Calculated properties

Formula; Symmetry; System; Functional; Combined contribution of all nitrogen atoms to the net spin magnetisation [electrons]; Combined contribution of all silicon atoms to the net spin magnetisation [electrons]; Combined contribution of all titanium atoms to the net spin magnetisation [electrons]
beta-Si3N4; P63/m; Si on N's site next to Ti on Si's site, charge +3, spin 1, on the N site with 3 Si at a mean 1.74 Å, about Cs symmetry; HSE06; 0.14; 0.13; 1.73